Computed values

| Compound | Case | Theory | Remark | Harmonic wavenumber of the guest with the glass held still (highest mode) [cm-1] | Harmonic wavenumber of the guest with the glass held still (2nd highest mode) [cm-1] | Harmonic wavenumber of the guest with the glass held still (3rd highest mode) [cm-1] | Harmonic wavenumber of the guest with the glass held still (4th highest mode) [cm-1] | Harmonic wavenumber of the guest with the glass held still (5th highest mode) [cm-1] | Harmonic wavenumber of the guest with the glass held still (6th highest mode) [cm-1] |
|---|---|---|---|---|---|---|---|---|---|
| a-SiO2 with a low mass density | one CO2 molecule, at one cell's bottleneck, in a ring of 12 Si and 12 O atoms, centred 2.91 Å from the nearest atom of the undisturbed glass, closest contact O to O 2.93 Å, at the transition state | r2SCAN+rVV10 | the glass is a bond-switching model; one of the path's saddles is unconfirmed, so the barrier may be too low; the top is approximate, as no saddle converged | 2410 | 1350 | 640 | 640 | 100 | 80 |